Relaxed structures from a DFT study of these cases:
- a Si dangling bond (backed by two Si and one O) with added Br near the interface of SiO2 on Si0.75Ge0.25(001) strained to Si
- a Si dangling bond (backed by two Si and one O) near the interface of SiO2 on Si0.75Ge0.25(001) strained to Si

They can include metastable forms and reference structures, such as a clean host or a free molecule. Learned potentials proposed many of the starting structures, and made any amorphous part.

A periodic cell (BrGe20H5O69Si113), relaxed in r2SCAN:
208
Lattice="10.8886 0 0 0 10.8886 0 0.5327 0.1803 30.2467" pbc="T T T"
O 2.84 8.206 0.139
O 8.311 2.726 0.22
Si 4.53 4.084 0.548
Si 1.695 7.091 0.566
Si 3.964 9.324 0.603
Si 7.266 1.56 0.756
Si 9.389 3.835 0.808
Si 7.462 7.372 0.795
Si 9.16 9.088 0.766
Si 1.138 1.083 0.964
Si 2.852 5.357 1.764
Si 5.58 8.203 1.941
Si 8.291 5.516 2.027
Si 0.117 8.165 1.963
Si 2.868 10.864 2.032
Si 5.708 2.757 2.065
Si 8.295 10.846 2.1
Si 10.819 2.599 2.237
Si 4.18 6.756 3.23
Si 4.221 1.41 3.342
Si 1.499 4.049 3.279
Si 6.971 4.146 3.446
Si 9.705 6.798 3.391
Si 1.458 9.516 3.375
Si 6.846 9.552 3.408
Si 9.523 1.289 3.596
Si 2.86 2.76 4.71
Si 2.859 8.136 4.668
Si 8.294 8.188 4.713
Ge 0.149 5.388 4.753
Ge 5.498 5.456 4.754
Ge 0.105 10.826 4.843
Ge 5.505 10.906 4.802
Si 8.249 2.759 4.856
Ge 1.523 6.812 6.146
Ge 6.936 6.837 6.145
Si 4.146 9.485 6.141
Ge 1.511 1.389 6.153
Ge 6.889 1.397 6.231
Si 4.168 4.077 6.167
Si 9.661 4.055 6.193
Si 9.599 9.476 6.2
Si 8.296 5.429 7.526
Si 10.992 8.146 7.537
Si 5.539 8.189 7.534
Si 2.835 10.863 7.532
Si 11.01 2.717 7.568
Si 5.512 2.758 7.578
Si 2.855 5.436 7.562
Si 8.282 10.878 7.567
Si 4.159 1.373 8.89
Si 9.631 1.365 8.928
Si 1.501 4.059 8.912
Si 6.939 4.082 8.906
Si 4.199 6.826 8.917
Si 9.638 6.789 8.892
Si 1.468 9.507 8.892
Si 6.905 9.527 8.91
Si 8.285 8.158 10.235
Si 2.865 2.731 10.293
Si 8.291 2.744 10.299
Ge 5.567 5.437 10.301
Ge 10.99 5.399 10.281
Si 2.844 8.197 10.28
Ge 5.513 10.907 10.279
Ge 10.989 10.854 10.305
Ge 1.519 1.365 11.699
Ge 6.883 1.414 11.709
Si 4.212 4.065 11.703
Si 9.645 4.06 11.715
Ge 1.507 6.788 11.678
Ge 6.968 6.827 11.712
Si 9.59 9.47 11.656
Si 4.156 9.564 11.692
Si 10.934 8.099 13.014
Si 5.548 8.235 13.007
Si 8.217 10.824 12.994
Si 11.026 2.716 13.063
Si 2.904 5.43 13.076
Si 8.328 5.427 13.11
Si 2.851 10.9 13.147
Si 5.532 2.781 13.17
Si 9.594 1.288 14.266
Si 1.414 9.425 14.327
Si 1.547 4.057 14.418
Si 4.259 6.886 14.381
Si 6.875 9.528 14.435
Si 6.97 4.132 14.516
Si 9.647 6.797 14.505
Si 4.179 1.419 14.567
Si 10.893 10.75 15.594
Si 8.367 2.653 15.72
Si 2.803 8.16 15.716
Ge 11.088 5.413 15.831
Ge 5.763 5.742 15.849
Si 8.277 8.223 15.803
Ge 5.577 10.921 15.91
Si 3.021 2.973 15.95
O 1.075 0.889 16.295
Si 10.078 3.615 16.993
Si 4.202 4.603 17.088
Si 1.813 6.577 17.138
Si 3.96 9.618 17.104
Si 9.418 9.758 17.106
Si 7.293 1.159 17.166
Si 0.81 2.001 17.446
O 2.318 2.62 17.453
Ge 6.947 7.182 17.491
O 3.023 5.603 17.664
O 8.366 10.903 17.66
H 3.032 10.54 17.816
O 5.012 3.968 18.349
H 9.666 3.977 18.361
O 9.992 8.971 18.428
O 6.794 2 18.474
O 1.109 7.224 18.455
Si 5.368 8.581 18.602
O 11.197 1.196 18.759
Si 6.32 3.412 19.108
O 7.553 4.474 19.112
O 9.595 6.421 19.191
Si 10.632 7.68 19.182
Si 8.013 6.025 19.366
O 5.982 9.867 19.445
O 4.791 7.547 19.748
Si 10.937 1.246 20.351
O 5.857 3.16 20.62
O 9.352 1.205 20.738
O 11.033 8.148 20.678
O 0.705 2.619 20.859
Si 5.671 10.437 20.937
O 4.679 0.819 20.968
O 7.74 6.304 20.954
O 0.716 10.788 20.974
O 3.278 2.983 21.272
Si 4.583 7.703 21.352
Si 4.741 2.359 21.466
O 1.612 5 21.575
Si 10.946 9.456 21.628
O 7.059 10.924 21.581
O 3.049 7.314 21.68
Si 1.79 3.381 21.773
O 4.951 9.233 21.759
Si 8.613 0.286 21.865
O 9.37 9.744 21.896
O 5.532 6.708 22.19
Si 7.018 6.12 22.398
Si 2.35 6.106 22.497
O 6.977 4.573 22.896
O 5.264 2.491 22.995
O 0.811 9.182 23.021
O 8.756 1.007 23.297
O 1.48 2.898 23.28
O 3.513 5.286 23.271
O 1.373 6.705 23.628
O 7.732 6.997 23.557
Si 6.212 3.495 23.848
H 1.886 3.35 24.028
Si 0.696 8.062 24.179
O 10.053 7.731 24.474
O 7.23 2.588 24.719
Si 8.142 1.247 24.765
Si 3.915 5.167 24.821
O 5.282 4.321 24.883
Si 8.607 7.21 24.898
O 7.271 10.826 25.205
O 2.654 4.363 25.463
O 4.115 6.615 25.496
O 1.394 8.598 25.517
O 8.715 5.778 25.669
O 9.392 1.491 25.767
O 7.992 8.346 25.885
O 5.483 8.869 25.932
H 2.832 10.598 26.111
Si 6.945 9.552 26.162
O 0.879 2.661 26.442
Si 4.605 7.679 26.617
Si 2.171 9.416 26.674
Si 2.12 3.636 26.806
Si 10.251 2.255 26.9
O 9.48 3.659 27.221
Si 9.07 5.238 27.157
O 3.391 2.793 27.345
O 3.301 8.39 27.274
O 5.6 4.17 27.56
O 10.311 6.149 27.703
O 5.489 6.848 27.705
O 6.997 10.106 27.693
O 5.512 1.404 27.8
O 1.651 4.807 27.818
O 1.111 9.914 27.802
O 10.413 1.183 28.126
Si 4.826 2.844 28.086
O 7.776 5.489 28.088
Si 6.18 5.5 28.295
Si 6.205 0.223 28.686
Si 0.581 5.635 28.716
Si 11.043 10.733 28.816
O 9.906 9.743 29.426
O 1.424 6.801 29.451
O 5.097 10.255 29.516
H 7.738 7.335 29.602
O 7.235 0.943 29.695
O 4.813 3.044 29.701
O 10.664 4.754 29.805
Br 2.087 2.975 29.893
O 5.846 5.409 29.89
O 1.002 0.222 30.152

A periodic cell (BrGe20H5O69Si113), relaxed in r2SCAN:
208
Lattice="10.8886 0 0 0 10.8886 0 0.5327 0.1803 30.2467" pbc="T T T"
O 2.848 8.2 0.146
O 10.83 10.88 0.147
O 8.351 2.692 0.258
Si 4.445 4.199 0.537
Si 1.698 7.101 0.596
Si 3.975 9.304 0.646
Si 1.138 0.935 0.779
Si 7.28 1.543 0.771
Si 9.444 3.793 0.811
Si 7.419 7.332 0.814
Si 9.073 9.046 0.769
Si 2.871 5.436 1.837
Si 0.07 8.147 1.948
Si 5.634 2.741 1.968
Si 8.297 5.476 1.992
Si 5.584 8.193 1.99
Si 0.126 2.623 2.07
Si 2.795 10.791 2.054
Si 8.294 10.821 2.117
Si 4.189 1.381 3.297
Si 1.551 4.059 3.282
Si 4.218 6.764 3.294
Si 6.961 4.086 3.371
Si 9.691 6.762 3.377
Si 1.439 9.436 3.402
Si 6.855 9.546 3.439
Si 9.68 1.268 3.456
Si 2.884 2.74 4.704
Si 8.33 2.717 4.733
Ge 0.152 5.369 4.739
Ge 5.546 5.408 4.748
Si 2.867 8.108 4.707
Si 8.303 8.163 4.717
Ge 0.129 10.8 4.839
Ge 5.489 10.901 4.786
Ge 1.528 1.372 6.147
Ge 6.952 6.811 6.146
Si 4.15 9.482 6.15
Ge 6.945 1.384 6.156
Si 9.662 4.026 6.157
Si 4.196 4.052 6.161
Ge 1.528 6.775 6.156
Si 9.611 9.46 6.193
Si 5.567 2.734 7.543
Si 11.013 2.698 7.549
Si 8.315 5.403 7.516
Si 11.006 8.131 7.534
Si 5.547 8.17 7.526
Si 2.848 10.856 7.541
Si 8.289 10.861 7.548
Si 2.872 5.405 7.56
Si 9.637 1.348 8.915
Si 4.197 1.362 8.872
Si 1.509 4.035 8.903
Si 6.957 4.065 8.9
Si 4.206 6.809 8.912
Si 9.653 6.77 8.885
Si 1.479 9.494 8.892
Si 6.915 9.51 8.899
Si 8.295 8.141 10.227
Si 2.887 2.715 10.277
Si 8.304 2.728 10.296
Ge 5.579 5.422 10.293
Ge 11.006 5.384 10.277
Si 2.854 8.182 10.28
Ge 10.995 10.841 10.299
Ge 5.527 10.89 10.276
Ge 1.533 1.352 11.689
Ge 6.893 1.4 11.708
Si 9.655 4.048 11.713
Si 4.22 4.054 11.697
Ge 1.516 6.776 11.678
Ge 6.975 6.815 11.708
Si 9.596 9.456 11.652
Si 4.165 9.551 11.692
Si 10.94 8.089 13.013
Si 5.555 8.223 13.011
Si 8.226 10.81 12.994
Si 11.04 2.706 13.059
Si 2.915 5.42 13.076
Si 8.336 5.418 13.109
Si 2.859 10.889 13.146
Si 5.54 2.771 13.166
Si 9.602 1.279 14.263
Si 1.417 9.417 14.327
Si 1.555 4.051 14.419
Si 4.263 6.877 14.388
Si 6.882 9.518 14.44
Si 6.974 4.126 14.518
Si 9.651 6.791 14.508
Si 4.185 1.414 14.566
Si 10.897 10.744 15.596
Si 8.373 2.645 15.719
Si 2.8 8.149 15.721
Ge 11.095 5.409 15.833
Si 8.281 8.214 15.814
Ge 5.769 5.737 15.858
Ge 5.582 10.916 15.911
Si 3.028 2.97 15.954
O 1.078 0.886 16.296
Si 10.082 3.612 16.992
Si 4.204 4.601 17.098
Si 3.959 9.612 17.098
Si 9.422 9.755 17.112
Si 7.296 1.158 17.172
Si 1.807 6.575 17.158
Si 0.814 1.998 17.447
O 2.322 2.615 17.454
Ge 6.952 7.176 17.51
O 3.023 5.601 17.674
O 8.369 10.902 17.664
H 3.033 10.536 17.81
O 5.017 3.97 18.359
H 9.666 3.984 18.357
O 9.996 8.971 18.436
O 6.798 2.003 18.479
O 1.098 7.212 18.48
Si 5.365 8.584 18.604
O 11.201 1.194 18.761
Si 6.326 3.415 19.119
O 7.562 4.474 19.123
Si 10.631 7.693 19.215
O 9.586 6.44 19.254
Si 8.007 6.024 19.407
O 5.964 9.887 19.428
O 4.797 7.561 19.764
Si 10.934 1.28 20.352
O 5.861 3.172 20.633
O 9.347 1.247 20.73
O 11.035 8.194 20.702
O 0.702 2.665 20.829
O 4.649 0.851 20.934
Si 5.65 10.474 20.912
O 7.709 6.269 20.997
O 0.71 10.834 21.004
O 3.267 3.038 21.249
Si 4.573 7.744 21.364
Si 4.717 2.385 21.457
O 7.042 10.967 21.542
O 1.593 5.052 21.571
O 3.033 7.366 21.68
O 4.933 9.28 21.749
Si 10.932 9.503 21.654
Si 1.778 3.431 21.753
Si 8.59 0.335 21.851
O 9.353 9.794 21.902
O 5.52 6.773 22.229
Si 6.979 6.126 22.444
Si 2.323 6.164 22.495
O 5.208 2.486 22.997
O 6.874 4.591 22.965
O 0.778 9.24 23.062
O 8.696 1.071 23.277
O 1.469 2.938 23.257
O 3.487 5.35 23.276
O 1.34 6.763 23.621
O 7.731 6.975 23.6
Si 6.114 3.489 23.893
H 1.778 3.458 24.009
Si 0.67 8.109 24.212
O 10.025 7.787 24.511
Si 8.092 1.264 24.757
O 7.147 2.585 24.755
Si 3.82 5.192 24.837
O 5.141 4.274 24.927
Si 8.597 7.221 24.941
O 7.243 10.816 25.169
O 2.464 4.485 25.425
O 4.082 6.612 25.549
O 1.371 8.611 25.564
O 9.362 1.506 25.737
O 8.766 5.799 25.722
O 7.939 8.347 25.914
O 5.43 8.881 25.963
Si 6.898 9.568 26.158
H 2.691 10.616 26.33
O 0.865 2.644 26.483
Si 4.579 7.678 26.665
Si 2.125 3.633 26.767
Si 2.081 9.371 26.808
Si 10.222 2.219 26.904
O 3.545 2.926 27.063
O 9.449 3.621 27.248
Si 9.123 5.222 27.196
O 3.264 8.363 27.34
O 5.77 4.171 27.633
O 10.439 6.029 27.73
O 5.509 6.854 27.727
O 6.946 10.182 27.66
O 5.499 1.514 28.003
O 1.801 4.651 27.972
O 0.973 9.74 27.953
O 10.332 1.094 28.091
Si 4.788 2.967 28.096
O 7.863 5.569 28.148
Si 6.26 5.544 28.343
Si 6.215 0.251 28.736
Si 0.696 5.521 28.761
Si 10.854 10.64 28.868
Br 2.615 1.259 29.027
O 9.693 9.621 29.39
O 1.472 6.73 29.491
O 4.363 3.402 29.617
H 7.66 7.381 29.621
O 5.176 10.225 29.589
O 7.324 0.901 29.702
O 10.841 4.558 29.814
O 5.913 5.453 29.94

A periodic cell (BrGe20H5O69Si113), relaxed in HSE06:
208
Lattice="10.8886 0 0 0 10.8886 0 0.5327 0.1803 30.2467" pbc="T T T"
O 2.834 8.195 0.163
O 8.289 2.72 0.254
Si 4.54 4.085 0.574
Si 1.694 7.076 0.589
Si 3.956 9.317 0.616
Si 7.25 1.552 0.781
Si 9.369 3.827 0.83
Si 7.474 7.382 0.817
Si 9.178 9.104 0.792
Si 1.153 1.121 0.969
Si 2.863 5.358 1.792
Si 8.29 5.521 2.047
Si 0.125 8.164 1.984
Si 5.58 8.204 1.952
Si 2.863 10.868 2.038
Si 5.708 2.756 2.092
Si 8.292 10.847 2.122
Si 10.807 2.6 2.253
Si 4.181 6.764 3.247
Si 1.496 4.05 3.291
Si 4.212 1.412 3.355
Si 9.704 6.802 3.406
Si 1.46 9.522 3.386
Si 6.843 9.549 3.419
Si 6.971 4.151 3.464
Si 9.514 1.293 3.613
Si 2.852 2.761 4.72
Si 2.861 8.145 4.678
Si 8.29 8.189 4.721
Ge 0.149 5.39 4.764
Ge 5.494 5.46 4.767
Ge 5.5 10.907 4.808
Si 8.247 2.766 4.87
Ge 0.1 10.827 4.852
Ge 1.505 1.391 6.163
Ge 6.884 1.4 6.237
Si 4.161 4.079 6.174
Si 9.659 4.06 6.203
Ge 1.523 6.817 6.152
Ge 6.932 6.84 6.155
Si 4.143 9.489 6.151
Si 9.593 9.477 6.206
Si 8.293 5.431 7.531
Si 10.986 8.148 7.539
Si 5.534 8.193 7.54
Si 2.831 10.864 7.537
Si 11.004 2.72 7.574
Si 5.505 2.761 7.581
Si 2.851 5.439 7.566
Si 8.278 10.88 7.569
Si 4.153 1.377 8.89
Si 9.623 1.368 8.928
Si 1.497 4.063 8.912
Si 6.934 4.082 8.904
Si 4.192 6.83 8.918
Si 9.633 6.793 8.891
Si 1.462 9.508 8.89
Si 6.901 9.53 8.91
Si 8.28 8.16 10.23
Si 2.859 2.734 10.287
Si 8.283 2.745 10.296
Ge 5.561 5.439 10.296
Ge 10.985 5.404 10.278
Si 2.835 8.199 10.277
Ge 5.508 10.911 10.277
Ge 10.982 10.855 10.299
Si 9.583 9.471 11.649
Ge 1.513 1.365 11.69
Ge 6.876 1.416 11.709
Si 4.205 4.066 11.695
Si 9.636 4.062 11.706
Ge 1.5 6.792 11.677
Ge 6.962 6.83 11.704
Si 4.146 9.567 11.684
Si 11.018 2.718 13.047
Si 10.924 8.107 13.009
Si 5.536 8.237 12.994
Si 8.213 10.821 12.986
Si 2.9 5.43 13.066
Si 8.319 5.428 13.097
Si 2.844 10.9 13.138
Si 5.519 2.784 13.162
Si 9.593 1.289 14.248
Si 1.407 9.431 14.32
Si 1.538 4.055 14.397
Si 4.251 6.887 14.367
Si 6.862 9.526 14.419
Si 6.959 4.134 14.499
Si 9.631 6.801 14.489
Si 4.166 1.42 14.556
Si 10.881 10.753 15.583
Si 8.359 2.651 15.689
Si 2.798 8.159 15.7
Ge 11.079 5.414 15.799
Ge 5.755 5.745 15.834
Si 8.251 8.216 15.788
Si 3.002 2.973 15.933
Ge 5.567 10.918 15.893
O 1.05 0.876 16.316
Si 10.063 3.621 16.958
Si 7.286 1.163 17.138
Si 4.188 4.601 17.066
Si 1.802 6.573 17.111
Si 3.953 9.615 17.091
Si 9.396 9.753 17.075
Si 0.792 2.013 17.439
O 2.298 2.627 17.43
Ge 6.928 7.18 17.488
O 3.01 5.602 17.635
O 8.354 10.905 17.628
H 3.023 10.538 17.793
O 5.005 3.973 18.324
H 9.632 3.998 18.314
O 6.788 2.014 18.435
O 1.088 7.218 18.42
O 9.976 8.96 18.387
Si 5.345 8.579 18.606
O 11.181 1.252 18.774
Si 6.305 3.412 19.088
O 7.534 4.476 19.116
O 9.582 6.423 19.176
Si 10.619 7.679 19.15
Si 8.005 6.022 19.36
O 5.95 9.864 19.45
O 4.765 7.551 19.751
Si 10.922 1.263 20.363
O 5.829 3.137 20.59
O 11.03 8.161 20.636
O 9.339 1.21 20.75
O 0.684 2.621 20.907
O 7.744 6.309 20.946
Si 5.656 10.424 20.945
O 4.664 0.804 20.994
O 0.703 10.795 20.953
O 3.263 2.97 21.28
Si 4.577 7.692 21.356
Si 4.727 2.351 21.462
O 1.607 4.987 21.622
Si 10.938 9.458 21.595
O 7.051 10.907 21.572
O 3.052 7.292 21.699
Si 1.786 3.37 21.807
O 4.944 9.218 21.768
Si 8.603 0.271 21.858
O 9.363 9.734 21.863
O 5.539 6.699 22.179
Si 7.026 6.121 22.389
Si 2.347 6.1 22.53
O 6.986 4.573 22.878
O 5.261 2.508 22.982
O 0.801 9.179 22.986
O 8.746 0.963 23.3
O 1.501 2.874 23.313
O 3.499 5.285 23.317
O 1.364 6.719 23.642
O 7.739 6.992 23.551
Si 6.219 3.5 23.83
H 1.916 3.317 24.057
Si 0.687 8.085 24.165
O 10.046 7.763 24.471
O 7.235 2.584 24.687
Si 8.134 1.239 24.759
O 5.309 4.329 24.877
Si 3.931 5.154 24.854
Si 8.606 7.228 24.893
O 7.251 10.838 25.225
O 2.703 4.325 25.519
O 4.123 6.604 25.522
O 1.388 8.648 25.487
O 8.73 5.806 25.674
O 9.385 1.498 25.751
O 7.979 8.362 25.872
O 5.474 8.868 25.957
H 2.844 10.619 26.116
Si 6.932 9.559 26.174
O 0.869 2.66 26.443
Si 4.59 7.681 26.635
Si 2.164 9.439 26.66
Si 2.111 3.616 26.845
Si 10.237 2.263 26.884
O 9.468 3.667 27.199
Si 9.053 5.244 27.157
O 3.275 8.395 27.26
O 3.338 2.752 27.446
O 5.524 4.176 27.579
O 10.282 6.146 27.741
O 5.458 6.851 27.735
O 6.986 10.111 27.704
O 5.5 1.404 27.829
O 1.612 4.79 27.833
O 1.096 9.935 27.778
O 10.391 1.196 28.111
Si 4.8 2.832 28.13
O 7.734 5.471 28.057
Si 6.146 5.494 28.302
Si 6.195 0.22 28.707
Si 0.554 5.616 28.741
Si 11.057 10.768 28.804
O 1.409 6.763 29.492
O 9.95 9.781 29.467
O 5.091 10.244 29.532
H 7.76 7.321 29.626
O 7.218 0.929 29.725
O 4.847 3.028 29.741
O 10.63 4.727 29.814
O 5.846 5.402 29.901
O 1.066 0.32 30.082
Br 2.153 3.126 30.061
